| compound | system | functional | remark | result |
|---|---|---|---|---|
| amorphous HfO₂ surface with 6.7 F atoms per nm² | MoCl5 adsorbed, 1.19 nm² surface unit cell, gas-phase pressure of 10 Pa | transition-state theory on HSE06-D3(BJ)//r²SCAN+rVV10 | not checked against measurements; one patch of a glass that a learned potential made; the slab has a lower form | common logarithm of the fraction of sites occupied by the intact molecule at equilibrium at 250 °C, disregarding reactions 0.0 |
| α-cristobalite SiO2(101) with 4.9 single silanols per nm² | reaction O-[C3H9Si]* + MoCl5 → O-MoCl4* + [C3H9Si]Cl at a full inhibitor layer of (dimethylamino)trimethylsilane (bound by SiMe3(NMe2) + H* → SiC3H9* + C2H7N; 2.5 per nm²), 1.63 nm² cell | r²SCAN+rVV10 | not checked against measurements; a higher saddle may lie on the way | saddle-point energy relative to the isolated reactants 2.61 eV; Ea from the adsorbed state 3.09 eV |
| bare TiN(100) slab | reaction WCl5 → WCl4* + Cl* at a full inhibitor layer of bis(dimethylamino)dimethylsilane (bound by SiMe2(NMe2)2 → SiC4H12N* + C2H6N*; 1.1 per nm²), slab cell with a surface area of 1.78 nm² | rev-vdW-DF2//r²SCAN+rVV10 | not checked against measurements; its electronic state is in doubt | ΔE_rxn (separated reactants → adsorbed products) -1.78 eV |
| 0.50 ML O/W(110) in the (2×1) phase (3-fold hollow sites) | reaction Ru(EtCp)2 → C14H17Ru* + H* (by C-H scission, on the surface's metal atoms; Ru(EtCp)2 = bis(ethylcyclopentadienyl)ruthenium) at a full inhibitor layer of aniline (bound by aniline → C6H6N* + ½ H2; 3.5 per nm²), slab cell with a surface area of 1.70 nm² | rev-vdW-DF2//r²SCAN+rVV10 | not checked against measurements; an unconfirmed saddle; the inhibitors move aside, over an unknown barrier | saddle-point energy relative to the isolated reactants 2.14 eV; Ea from the adsorbed state 2.59 eV; transition-state destabilization by the inhibitor (positive if raised), inhibited minus uninhibited surface at their respective best sites 2.39 eV |